Task: estimate the r²SCAN result for the point defect In<sub>Pt</sub> in FeSi-type PtAl (1 in 16).
Answer: DOS within ~0.4 eV of E<sub>F</sub> 0.188 states/eV per atom

Task: estimate the GGA-PBEsol result for Mg<sub>2</sub>Pd<sub>3</sub>Sn [C2/m].
Answer: DOS within ~0.4 eV of E<sub>F</sub> 0.363 states/eV per atom, Voigt–Reuss–Hill shear modulus 39.08 GPa, VRH Young's modulus 105.9 GPa, Poisson's ratio (Voigt–Reuss–Hill average) 0.354, isotropic aggregate V<sub>P</sub> 4.560 km s⁻¹ and polycrystalline transverse sound velocity 2.166 km s⁻¹

Task: estimate the LDA result for the (010) surface of Ca<sub>4</sub>AuAgN<sub>2</sub> [Amm2] (7.0 Å film).
Answer: workfunction 2.59 eV

Task: estimate the GGA-PBEsol result for VZnGa2 [I-4m2].
Answer: calculated band gap 0.00 eV

Q: What does r2SCAN+rVV10 give for the point defect Ni<sub>Si</sub> in MgCu<sub>2</sub>SiS<sub>4</sub> [Pmn2<sub>1</sub>] (1 in 4)?
A: The total magnetization of the cell is 2.098 μ_B and the max. atomic spin moment m<sub>s</sub> is 1.278 μ_B.

Q: What does MACE-MPA-0 (machine-learned potential) give for In2CrAlO6 [R3]?
A: The c<sub>44</sub> is 83.54 GPa and the Poisson's ratio (Voigt–Reuss–Hill average) is 0.298.

Q: What does r²SCAN give for the (100) surface of FeCoNi<sub>3</sub> [I4mm] (7.4 Å film)?
A: The DOS within ~0.2 eV of E<sub>F</sub> is 0.866 states/eV per atom, the spin polarization around the Fermi energy is -63.62 % and the max. atomic spin moment m<sub>s</sub> is 3.126 μ_B.

Task: estimate the r2SCAN+D3(BJ) result for the point defect Ru<sub>Ta</sub> in Ta<sub>2</sub>PdS<sub>6</sub> [C2/m] (1 in 6).
Answer: lattice parameter along the a axis 11.83 angstrom, b lattice parameter 3.220 angstrom, c 9.896 angstrom, mean dopant-site bond length (CN = 7) 2.437 angstrom and change in cell volume per atom -1.777 %